Within vdW-DF-cx, a B_{C} center in Si2CGe (P3m1, trigonal) (1/9 substitution) is found to have a DOS within ~0.4 eV of EF of 0.172 states/eV per atom.

Within r2SCAN+D3(BJ), TlAg (Pm-3m) (remark: doubtful) is found to have a DOS within ~0.4 eV of EF of 0.333 states/eV per atom and an alloy formation energy referenced to the Im-3m phases of thallium and silver of 130.4 meV per atom.

Within PBEsol, a Ta_{Ti} center in TiNbSiGe (Cm, monoclinic) (1/8 substitution) is found to have a DOS within ~0.4 eV of EF of 0.537 states/eV per atom.

NbTi3O8 (Cmmm) was studied in GFN1-xTB (tight binding), where its DOS within ~0.4 eV of EF equals 0.604 states/eV per atom.

ordered Sn0.5Ge0.5Se2 (P-3m1, trigonal) was studied in rev-vdW-DF2, where its DOS within ~0.4 eV of EF equals 0.374 states/eV per atom.

Within LDA, Ta2Ag3W3 intermetallic (R-3m, rhombohedral) is found to have a DOS within ~0.4 eV of EF of 1.034 states/eV per atom.

Within PBEsol, a neutral Va_{Li} center in full-Heusler LiPd2Ge (calculated in a cell of 32 atoms) is found to have a DOS within ~0.4 eV of EF of 0.479 states/eV per atom.

Within LDA, a neutral C_{i} center in rhenium ruthenium boride (ReRuB4) (P-6m2, hexagonal) (calculated in a cell of 24 atoms) is found to have a DOS within ~0.4 eV of EF of 0.238 states/eV per atom.

A neutral W_{Hf} center (3-fold site) in hafnium tungsten aluminum carbide (Hf2W2AlC3) (P-3m1, trigonal) (calculated in a cell of 48 atoms) was studied in r2SCAN, where its DOS within ~0.4 eV of EF equals 0.343 states/eV per atom.

A Fe_{Ta} center in tantalum molybdenum sulfide (TaMoS4) (P-6m2, hexagonal) (1/4 substitution) was studied in PBE+D3(BJ) (remark: doubtful), where its DOS within ~0.4 eV of EF equals 0.150 states/eV per atom.

Within PBE, a neutral Va_{C} center in Nb2WCN2 (P3m1, trigonal) (calculated in a cell of 24 atoms) is found to have a DOS within ~0.4 eV of EF of 0.363 states/eV per atom.

Within MS2, B3N2P (P3m1, trigonal) is found to have a DOS within ~0.4 eV of EF of 0.038 states/eV per atom.

Nb3Cd intermetallic (Pm-3n, cubic) was studied in PBEsol, where its DOS within ~0.4 eV of EF equals 1.317 states/eV per atom.

Within PBEsol, a neutral Va_{Ni} center in MnFeNi intermetallic (P3m1, trigonal) (calculated in a cell of 27 atoms) (remark: doubtful: the cells may be in different spin or electronic states, so their differences needn't come from the stated change) is found to have a DOS within ~0.4 eV of EF of 1.396 states/eV per atom, a spin polarisation near the Fermi level of 0.09 %, a total magnetic moment per cell of 1.484 μB and a largest local magnetic moment (spin contribution) of 0.872 μB.

barium copper phosphide (BaCuP) (P63/mmc, hexagonal) was studied in PW91, where its DOS within ~0.4 eV of EF equals 0.204 states/eV per atom.

Within LDA, a Cl_{S} center (site 2 of 6) in NbMoS3Se (P3m1, trigonal) (16.7% Cl-doped) is found to have a DOS within ~0.4 eV of EF of 0.562 states/eV per atom.

Within LAK, Zr2CN (Pm) is found to have a DOS within ~0.4 eV of EF of 0.324 states/eV per atom.

Within r2SCAN, Sr substituting for Ba in BaSn5 (P6/mmm) (25% Sr) (remark: doubtful) is found to have a DOS within ~0.4 eV of EF of 0.467 states/eV per atom.

Ta2NbPC2 (Pm) was studied in r2SCAN, where its DOS within ~0.4 eV of EF equals 0.512 states/eV per atom.

V substituting for Hf (next to 4 N and 2 O) in Hf5N5O2 (C2/m) (1 in 15) was studied in r2SCAN, where its DOS within ~0.4 eV of EF equals 0.120 states/eV per atom, its spin polarisation near the Fermi level equals 36.65 %, its total magnetic moment per cell equals 2.346 μB and its largest local magnetic moment (spin contribution) equals 1.658 μB.

NbWS3Te (P3m1, trigonal) was studied in PBE+D3(BJ) (remark: doubtful), where its DOS within ~0.4 eV of EF equals 0.483 states/eV per atom.

Within PBEsol, a neutral Va_{Ta} center in TaMo intermetallic (Cmmm, orthorhombic) (calculated in a cell of 32 atoms) is found to have a DOS within ~0.4 eV of EF of 0.751 states/eV per atom.

Within LDA, a neutral H_{i} center in orthorhombic ruthenium diboride (calculated in a cell of 24 atoms) is found to have a DOS within ~0.4 eV of EF of 0.294 states/eV per atom.

Within LDA, tin tungstate (I41md, tetragonal) is found to have a DOS within ~0.4 eV of EF of 0.497 states/eV per atom.

Within PBE+D3(BJ), a Sb_{Nb} center (next to 3 S and 3 Se) in Nb2Mo2SSe7 (P3m1, trigonal) (16.7% Sb-doped) is found to have a DOS within ~0.4 eV of EF of 0.332 states/eV per atom.

A C_{N} center in rock-salt titanium nitride (1/16 substitution) was studied in PBEsol, where its DOS within ~0.4 eV of EF equals 0.402 states/eV per atom.

Within r2SCAN, TaTeF2 (P4/mmm, tetragonal) is found to have a DOS within ~0.4 eV of EF of 0.538 states/eV per atom.

Within r2SCAN, HfWO5 (Pm) (under +2% of biaxial strain in the (100) plane (on the ordered crystal's own axes)) (remark: doubtful: the average over energy may be far from the value at the Fermi level itself, and can even change the other way) is found to have a DOS within ~0.4 eV of EF of 0.028 states/eV per atom.

V substituting for Hf in C15 HfW2 (Fd-3m) (1 in 8) was studied in PBEsol, where its DOS within ~0.4 eV of EF equals 0.466 states/eV per atom.

Within LDA, YLuZn17 (R3m) is found to have a DOS within ~0.4 eV of EF of 0.244 states/eV per atom.

Within PBEsol, the (111) face of pyrite-type platinum diantimonide (d_slab = 11.2 Å) (remark: doubtful: the cells may differ in a second way, such as a distortion that only some of them made, so their differences needn't come from the stated change) is found to have a DOS within ~0.4 eV of EF of 0.402 states/eV per atom.

SrAg4AsSb (R3m, rhombohedral) was studied in TPSS, where its DOS within ~0.4 eV of EF equals 0.146 states/eV per atom.